Simulation summary

CsZnAlF6 (Imma) | DFT (r2SCAN) | mean electron effective mass: 0.52 electron masses
LiZnH3 (P21/m) | r2SCAN+rVV10 | mean electron effective mass: 0.64 electron masses
Sr4FeOsO8 (strontium iron osmium oxide) (Cmmm, orthorhombic) | r2SCAN+U | mean electron effective mass: 2.20 electron masses
K3Ho2YSe6 (C2/m) | r2SCAN+rVV10 | mean electron effective mass: 0.52 electron masses
BaMgB2O5 (C2, monoclinic) | DFT (r2SCAN) | mean electron effective mass: 0.54 electron masses
C11H18O3S2 (C2, monoclinic) | r2SCAN+rVV10 | mean electron effective mass: 50.00 electron masses
Np2O3Cl4 (P-1, triclinic) | r2SCAN+rVV10 | mean electron effective mass: 4.80 electron masses
Rb2CoTe2 (rubidium cobalt telluride) (Ibam, orthorhombic) | r2SCAN+rVV10 | mean electron effective mass: 9.30 electron masses